Calculated properties

r²SCAN+U+rVV10 gives Fe$_2$LiCsBr$_8$ (C2/m, no. 12) a 5p-projected electron count per Cs site in the occupied bands of 6.0, a barycentre of the filled part of the Cs 5p band referenced to the valence band edge E$_v$ of -6.75 eV, a 3d-projected electron count per Fe site in the occupied bands of 5.9, a barycentre of the filled part of the Fe 3d band referenced to the valence band edge E$_v$ of -5.52 eV, a 4p-projected electron count per Br site in the occupied bands of 5.5 and a barycentre of the filled part of the Br 4p band referenced to the valence band edge E$_v$ of -1.46 eV.
r2SCAN gives Mo2Fe (I4/mcm) a cell volume per atom of 14 Å3/atom.
r²SCAN+U shifted to the HSE06 gap predicts that VO$_9$H$_4$P$_2$ (P4/ncc, no. 130) has an ordinary index n$_o$ at 589 nm (E ⊥ c) of 1.64 and a real part of the refractive index for E ∥ c at 589 nm of 1.76.
r2SCAN gives ordered Mg$_{0.25}$Zn$_{0.75}$Ag (P4/mmm, no. 123) an average Bader volume of Mg of 5.8 Å3, an average Bader volume of Ag of 20.1 Å3 and an average Bader volume of Zn of 13.9 Å3.